compound  case  theory  remark  result
α-cristobalite SiO2(101) with 4.9 single silanols per nm²  C atom (in C6H19HfN4; bonded to 3 H and C; one of 2 alike) of the adsorbed product of the step O-Hf(NEtMe)3* + N2H4 → O-Hf(NEtMe)2(NHNH2)* + HNEtMe (earlier: Hf(NEtMe)4 binds at O-H and loses NEtMe as HNEtMe), coverage 0.61 per nm²  r2SCAN ΔSCF on r2SCAN+rVV10 geometries  its lab check passed, but had no case like this; the product may have lower forms  C 1s core-level binding energy (CLBE, from the surface's pre-adsorption vacuum level, aligned to one measured peak) 289.94 eV
Ru(0001) with one hcp-bound O atom per four top-layer Ru atoms (2×2 periodicity)  C atom (in CO; bonded to O, and to Ru of the surface) of the adsorbed product of the step Ru(dmbd)(CO)3 → Ru(dmbd)(CO)2* + CO* (dmbd = 2,3-dimethylbutadiene), adsorbate coverage of 0.99 per nm²  PBEsol ΔSCF on r2SCAN+rVV10 geometries  its lab check passed, but had no case like this; the product may have lower forms  Fermi-referenced C 1s XPS binding energy calibrated to a single measured peak 285.65 eV